First-principles data

The scandium-lanthanum pair (Sc(Zr)–La(Zr)) in m-zirconium oxide (charge -1, spin 1/2, about C1 symmetry, nucleus: Zr with 7 O at 2.03 to 2.35 Å, 3.84 Å from the atom with the most spin) was studied in HSE06 (remark: this charge is never the stable one; the isotropic part lacks core polarization), where its axial ⁹¹Zr hyperfine coupling b (A∥ = a + 2b) equals -2.39 MHz.

Within DD-PBE0 on HSE06 geometries, the aluminum-aluminum pair (Al(Zr)–Al(Hf)) in HZO (HfZrO4) (space group Pc) (polar orthorhombic phase, Hf and Zr in alternate (001) planes, charge -1, spin 1/2, about C1 symmetry, nucleus: Zr with 7 O at 2.01 to 2.40 Å, 2.4 Å from the atom with the most spin) (remark: this charge is never the stable one; the isotropic part lacks core polarization) is found to have an axial ⁹¹Zr hyperfine coupling b (A∥ = a + 2b) of -0.31 MHz.